Li9Al4Sn5 (space group P-3m1) / r2SCAN meta-GGA (remark: elastically unstable) / single-crystal elastic constant C11: 68.4 GPa / single-crystal elastic constant C12: 27.3 GPa / single-crystal elastic constant C13: 16.4 GPa / single-crystal elastic constant C33: 59.0 GPa / single-crystal elastic constant C44: -2.0 GPa / single-crystal elastic constant C14: -10.6 GPa
Sn$_2$Ag$_3$GeTe$_6$ (space group #12) / r2SCAN+rVV10 / single-crystal elastic constant C11: 112 GPa / single-crystal elastic constant C12: 32.3 GPa / single-crystal elastic constant C13: 38.1 GPa / single-crystal elastic constant C22: 99.7 GPa / single-crystal elastic constant C23: 52.6 GPa / single-crystal elastic constant C33: 91.7 GPa
ZnNi$_3$Sc$_4$ (space group #123) / r2SCAN meta-GGA / single-crystal elastic constant C11: 166 GPa / single-crystal elastic constant C12: 73.6 GPa / single-crystal elastic constant C13: 81.2 GPa / single-crystal elastic constant C33: 155 GPa / single-crystal elastic constant C44: 50.4 GPa / single-crystal elastic constant C66: 40.7 GPa
BiMg$_5$La$_6$ (space group #65) / r2SCAN meta-GGA / single-crystal elastic constant C44: 31.8 GPa / single-crystal elastic constant C55: 35.0 GPa / single-crystal elastic constant C66: 9.5 GPa
AuNiAs$_2$ (space group #164) / r2SCAN meta-GGA / single-crystal elastic constant C11: 162 GPa / single-crystal elastic constant C12: 120 GPa / single-crystal elastic constant C13: 82.4 GPa / single-crystal elastic constant C33: 207 GPa / single-crystal elastic constant C44: 2.4 GPa / single-crystal elastic constant C14: 4.4 GPa
Fe$_9$Hf$_2$Sc (space group #166) / r2SCAN meta-GGA / single-crystal elastic constant C11: 266 GPa / single-crystal elastic constant C12: 81.3 GPa / single-crystal elastic constant C13: 95.3 GPa / single-crystal elastic constant C33: 284 GPa / single-crystal elastic constant C44: 74.3 GPa / single-crystal elastic constant C14: 8.8 GPa
WSiO$_5$ (space group #15) / r2SCAN meta-GGA / single-crystal elastic constant C11: 315 GPa / single-crystal elastic constant C12: 72.1 GPa / single-crystal elastic constant C13: 125 GPa / single-crystal elastic constant C22: 61.0 GPa / single-crystal elastic constant C23: 14.9 GPa / single-crystal elastic constant C33: 285 GPa
Sr5Au2Sn (space group I4/mcm) / r2SCAN meta-GGA / single-crystal elastic constant C11: 52.7 GPa / single-crystal elastic constant C12: 23.7 GPa / single-crystal elastic constant C13: 24.4 GPa / single-crystal elastic constant C33: 33.7 GPa / single-crystal elastic constant C44: 16.9 GPa / single-crystal elastic constant C66: 18.8 GPa
TlHg5Cl11 (space group C2/m) / r2SCAN+rVV10 / single-crystal elastic constant C44: 6.2 GPa / single-crystal elastic constant C55: 9.0 GPa / single-crystal elastic constant C66: 8.7 GPa / single-crystal elastic constant C15: 1.3 GPa / single-crystal elastic constant C25: 0.1 GPa / single-crystal elastic constant C35: -1.0 GPa
HfGeSe (space group #129) / r2SCAN meta-GGA / single-crystal elastic constant C11: 219 GPa / single-crystal elastic constant C12: 67.2 GPa / single-crystal elastic constant C13: 77.6 GPa / single-crystal elastic constant C33: 178 GPa / single-crystal elastic constant C44: 83.2 GPa / single-crystal elastic constant C66: 108 GPa
WYO$_4$ (space group #65) / r2SCAN+U / single-crystal elastic constant C11: 416 GPa / single-crystal elastic constant C12: 37.5 GPa / single-crystal elastic constant C13: 177 GPa / single-crystal elastic constant C22: 331 GPa / single-crystal elastic constant C23: 104 GPa / single-crystal elastic constant C33: 416 GPa
AuAgHf$_4$ (space group #123) / r2SCAN meta-GGA / single-crystal elastic constant C11: 217 GPa / single-crystal elastic constant C12: 70.2 GPa / single-crystal elastic constant C13: 108 GPa / single-crystal elastic constant C33: 174 GPa / single-crystal elastic constant C44: 84.2 GPa / single-crystal elastic constant C66: 52.2 GPa
monoclinic As2Se3 (space group P21/c) / r2SCAN+rVV10 / single-crystal elastic constant C11: 26.8 GPa / single-crystal elastic constant C12: 4.0 GPa / single-crystal elastic constant C13: 21.8 GPa / single-crystal elastic constant C22: 31.0 GPa / single-crystal elastic constant C23: 11.1 GPa / single-crystal elastic constant C33: 90.8 GPa
Ni$_{19}$Y$_3$B$_{10}$ (space group #12) / r2SCAN meta-GGA / single-crystal elastic constant C46: -2.7 GPa
ZrY (space group #63) / r2SCAN meta-GGA / single-crystal elastic constant C44: 33.7 GPa / single-crystal elastic constant C55: 37.1 GPa / single-crystal elastic constant C66: 25.8 GPa
Pt$_2$Mg$_4$LaCa (space group #38) / r2SCAN meta-GGA / single-crystal elastic constant C11: 86.9 GPa / single-crystal elastic constant C12: 49.7 GPa / single-crystal elastic constant C13: 32.8 GPa / single-crystal elastic constant C22: 86.7 GPa / single-crystal elastic constant C23: 46.8 GPa / single-crystal elastic constant C33: 92.3 GPa